First-principles data

An O atom (bonded to 3 Ga; 3.37 Å from the defect) at an O vacancy (charge +2; the missing O was bonded to 3 Ga; nearest metals Ga at 2.4 Å, Ga at 2.5 Å, Ga at 2.6 Å, Ga at 3.5 Å and Ga at 3.5 Å) in Ga2O3 in the amorphous phase was studied in LAK on r2SCAN geometries (remark: such values missed their lab check; a learned potential made the glass; includes a lasting rearrangement of the glass), where its C_Q(¹⁷O) equals -5.68 MHz. gaseous NbO(OMe)3 (name: trimethoxooxoniobium) was studied in ωB97M-V//ωB97X-D3(BJ), where its O 2p AO contribution to the ionized MO (vertical ionization) equals 78 %, its H 1s AO contribution to the ionized MO (vertical ionization) equals 14 %, its C 2p AO contribution to the ionized MO (vertical ionization) equals 6 % and its rms radius of the orbital vacated by ionization without geometry relaxation equals 2.4 Å. the gas-phase dissociative ionization e⁻ + MoCl5(NHMe2) → MoCl4(NHMe2)⁺ + Cl + 2 e⁻ was studied in ωB97M-V//ωB97X-D3(BJ) (remark: not checked against measurements), where its thermochemical threshold at 0 K equals 9.96 eV. the reaction BrF3(g) + e⁻ → BrF2⁺(g) + F(g) + 2e⁻ was studied in PBE0-D3(BJ)//ωB97X-D3(BJ) (remark: not checked against measurements), where its thermochemical threshold at 0 K equals 12.89 eV. Within LDA, Hf0.75Zr0.25O2, polar orthorhombic phase (Pca21) (stress-free, one SQS (Hf24Zr8O64), homogeneous switching, polar layers become spacers and spacers become polar) (remark: the same calculation in r2SCAN+rVV10 missed its lab check; another path to the same state is lower; real films switch at far lower fields) is found to have an intrinsic coercive field from max. dE/dP along the path, forward switching of 22.2 MV/cm and a backward-switching intrinsic Ec, from the steepest gradient of the energy–polarization path of 22.2 MV/cm. Within DD-r2SCAN, a C–H defect pair (C_Si–H_i) in β-silicon nitride (most stable geometry for each charge state) (remark: not checked against measurements) is found to have a lowest eigenvalue of the elastic dipole tensor in charge state +1, with the Fermi level at the VBM (positive for lattice expansion) of -17.4 eV, an intermediate principal value of the elastic dipole tensor (positive = expansive) for charge state +1, Fermi level at the VBM of -6.8 eV and a maximum principal elastic dipole, charge +1, EF − E_VBM = 0 (positive for expansion) of 7.9 eV. Within scalar-relativistic ωB97M-V, the isolated neutral Cr–Zn diatomic system (spin-polarized (unrestricted), lowest state found) (remark: unlike r2SCAN's) is found to have a difference between the numbers of majority- and minority-spin electrons at 1.3 Å of 2. Within harmonic transition-state theory on optB88-vdW//rev-vdW-DF2, C6H6* dissociation to cyclo[CCHCHCHCHCH]* and H* over Mo(321) (remark: the same calculation in rev-vdW-DF2 missed its lab check on barriers) is found to have a decadic logarithm of the forward rate coefficient in s⁻¹ at 200 °C of 4.7, a decadic logarithm of the forward rate coefficient in s⁻¹ at 300 °C of 6.2, a decadic logarithm of the forward rate coefficient in s⁻¹ at 400 °C of 7.3, a 300 °C reverse rate constant per site at unit coverages, log10(k/s⁻¹) of 3.8 and a common logarithm of the reaction probability per molecule striking the surface from the gas at 300 °C of 0.0.